First-principles data

formula & symmetry & case & functional & mean distance to the nearest neighbour [Å] & distance between the film's outermost nuclei [Å] & shortest distance between two atoms [Å] \\
\hline
Al$_4$N$_3$F$_3$ & C2 & (100)-oriented surface, 8.2-Å-thick slab & GGA-PBE & 1.858 & 7.908 & 1.769 \\